Computed values

V6CrFe2 in P-3m1, trigonal by DFT-r2SCAN → ω_p 3.90 eV, RMS Fermi velocity 3.06 ×10⁵ m/s, λ × ρ_0 10.9 ×10⁻¹⁶ Ω m², minimum plasma frequency 3.75 eV, maximum plasma frequency 3.97 eV, product of resistivity and electron mean free path along the most favourable axis 10.5 ×10⁻¹⁶ Ω m²
FeRhPdZn in F-43m, cubic by DFT-r2SCAN → saturation magnetisation μ_0M_s 0.89 T, degree of spin polarisation at the Fermi energy -77 %
K2CoSe2 in Ibam, orthorhombic by r2SCAN+rVV10 → ⟨V_Bader⟩(K) 22.5 Å³, ⟨V_Bader⟩(Co) 13.5 Å³, ⟨V_Bader⟩(Se) 41.2 Å³
Rb4Tc6S13 in C2/c, monoclinic by DFT-r2SCAN → average net Bader charge per Rb atom 0.84 e, average net Bader charge per Tc atom 0.92 e, average net Bader charge per S atom -0.68 e
Ba2MgAu3Bi4 in P-4m2, tetragonal by r2SCAN+rVV10 → calculated E_g (with SOC) 0.00 eV
GdSc(BO3)2 in R-3, rhombohedral by DFT-r2SCAN → Sc NQCC (absolute value) 8.32 MHz, highest zero-field quadrupole resonance frequency of the Sc nuclei 1.78 MHz, boron electric field gradient (V_zz) 2.74 ×10²¹ V/m², quadrupole asymmetry parameter for boron 0.00, B NQCC (absolute value) 2.69 MHz, highest zero-field quadrupole resonance frequency of the B nuclei 1.34 MHz
C6H16Cl2N2Pd in Cc, monoclinic by r2SCAN+rVV10 → stiffness coefficient c44 8.2 GPa, stiffness coefficient c55 10.3 GPa, stiffness coefficient c66 6.2 GPa, stiffness coefficient c15 0.3 GPa, stiffness coefficient c25 -4.3 GPa, stiffness coefficient c35 0.1 GPa
IrZn3 in I4/mmm, tetragonal by DFT-r2SCAN → formation enthalpy -0.27 eV/atom
LaYPtZn in Amm2 by DFT-r2SCAN → formation enthalpy -0.79 eV/atom
LaPd2Ge3 in I4/mmm, tetragonal by DFT-r2SCAN → ρ × λ (worst axis) 38.2 ×10⁻¹⁶ Ω m²
Ba2Ni(PO4)2 in P21/c, monoclinic by DFT-HSE06 → calculated energy band gap 5.60 eV
AgPdTe4 in P2/m by r2SCAN+rVV10 → stiffness coefficient c46 17.7 GPa